formula; space group; case; functional; remark; result
Ni2Sn; P63/mmc, #194; (10-10)-oriented surface, 11.0 Å slab; DFT-LDA; -; electronic DOS in a window of about ±0.2 eV centered on the Fermi energy 0.731 states/eV per atom
WVO4; I41md, #109; (110)-oriented surface, 9.4 Å slab; DFT (PBEsol); -; electronic DOS in a window of about ±0.2 eV centered on the Fermi energy 0.374 states/eV per atom
NpPd2Si2; I4/mmm, #139; (100)-oriented surface, 6.0 Å slab; PBEsol+SOC; not the ground state; "electronic DOS in a window of about ±0.2 eV centered on the Fermi energy 1.479 states/eV per atom; largest local spin magnetic moment μ_spin 3.625 Bohr magnetons; maximum on-site orbital magnetic moment (absolute value) 3.904 Bohr magnetons"
PdRhSe3; R-3, #148; (10-10)-oriented surface, 5.5 Å slab; optB88-vdW; -; electronic DOS in a window of about ±0.2 eV centered on the Fermi energy 0.640 states/eV per atom
Ti3C; Immm, #71; (100)-oriented surface, 9.1 Å slab; BLYP; -; electronic DOS in a window of about ±0.2 eV centered on the Fermi energy 0.941 states/eV per atom
MgSc2Pt2; P4/mbm, #127; (100)-oriented surface, 3.7 Å slab; TM; -; electronic DOS in a window of about ±0.2 eV centered on the Fermi energy 0.829 states/eV per atom
Ba3Ge4; Immm, #71; -; DFT (PBEsol); -; electronic DOS in a window of about ±0.2 eV centered on the Fermi energy 0.558 states/eV per atom
LaPdAuAg; R3m, #160; -; TM; -; "electronic DOS in a window of about ±0.2 eV centered on the Fermi energy 0.426 states/eV per atom; ⟨vF⟩ 5.316 10⁵ m/s"
Y2ZnGa3; P3m1; (11-20) surface, 4.3 Å film; r2SCAN meta-GGA; -; electronic DOS in a window of about ±0.2 eV centered on the Fermi energy 0.609 states/eV per atom
Nb3B2; P4/mbm; (101) surface, 8.7 Å film; HSE06 hybrid DFT; -; electronic DOS in a window of about ±0.2 eV centered on the Fermi energy 0.395 states/eV per atom
Hf2Co4Ga3; C2/m, #12; (010)-oriented surface, 8.6 Å slab; DFT (PBEsol); -; "electronic DOS in a window of about ±0.2 eV centered on the Fermi energy 0.626 states/eV per atom; largest local spin magnetic moment μ_spin 0.000 Bohr magnetons"
Fe2Pd6Ag; C2/m; (001) surface, 7.6 Å film; HSE12s; -; "electronic DOS in a window of about ±0.2 eV centered on the Fermi energy 0.273 states/eV per atom; spin polarization around the Fermi energy -17.52 %; largest local spin magnetic moment μ_spin 3.692 Bohr magnetons"
ScVO3; R-3, #148; -; DFT (PBEsol); -; "electronic DOS in a window of about ±0.2 eV centered on the Fermi energy 0.564 states/eV per atom; spin polarization around the Fermi energy 99.99 %; polycrystalline shear modulus in the Voigt-Reuss-Hill approximation 56.52 GPa; Young's modulus (Voigt–Reuss–Hill average) 155.3 GPa; elastic stiffness constant C11 286.3 GPa; elastic stiffness constant C12 210.0 GPa"
UPt; Cmcm; (001) surface, 9.9 Å film; DFT (PBEsol); -; "electronic DOS in a window of about ±0.2 eV centered on the Fermi energy 2.379 states/eV per atom; spin polarization around the Fermi energy 50.44 %; largest local spin magnetic moment μ_spin 1.672 Bohr magnetons"
Ir8Cu; I4/mmm, #139; -; DFT (PBEsol); -; "electronic DOS in a window of about ±0.2 eV centered on the Fermi energy 1.108 states/eV per atom; polycrystalline shear modulus in the Voigt-Reuss-Hill approximation 185.3 GPa; Young's modulus (Voigt–Reuss–Hill average) 472.8 GPa; elastic stiffness constant C11 612.1 GPa; elastic stiffness constant C12 196.4 GPa; elastic stiffness constant C13 243.7 GPa"
Ba2As; Fm-3m; (110) surface, 16.4 Å film; HSE06 hybrid DFT; -; electronic DOS in a window of about ±0.2 eV centered on the Fermi energy 0.624 states/eV per atom